DFT results

crystal, system, theory, remark, "Ta 4f binding energy relative to gas-phase TaF5 (solid referenced to the Fermi level, gas to the vacuum level) [eV]", Ta 4f XPS chemical shift from the mean line of the electrode interior in the defect-free stack [eV], "Ta 4f core-level shift in the initial-state approximation, relative to the average for atoms inside the electrode in the absence of the defect [eV]", "Ta 4f BE shift due to core-hole screening, relative to the mean line inside the electrode with the defect absent [eV]"
TaN(001)/a-HfO2/TaN(001) (+4.8 O/nm²), Ta atom (bonded to 2 O at 1.97 to 2.10 Å and 4 N at 2.00 to 2.16 Å; bonded to the added N; 0.6 Å outside the electrode's outer plane) at interstitial N (1.6 Å into the amorphous HfO2 from the electrode's outer plane) in a stack, PBEsol ΔSCF on r2SCAN geometries, "atoms' shifts narrowly missed their lab check; one small model of the interface; the stack has a lower, rebuilt form; includes a wider rearrangement of the stack", -10.98, 0.41, 0.11, 0.30